Cd4B6O13 [I-43m] by DFT-r2SCAN → density 5.04 g/cm³, energy above competing phases 24 meV/atom, cohesive energy 5.56 eV/atom
KBa11Mn23BP24 [Cm] by HSEsol → density 4.67 g/cm³, energy above competing phases 34 meV/atom
Bi2HgZr4N3 [P-3m1] by DFT-r2SCAN → density 9.11 g/cm³, cohesive energy 5.43 eV/atom, states at Fermi level 0.32 per eV per atom
Sc2ZrS4 [I4/mmm] by DFT-r2SCAN → density 3.75 g/cm³, energy above competing phases 53 meV/atom, cohesive energy 5.70 eV/atom, states at Fermi level 0.40 per eV per atom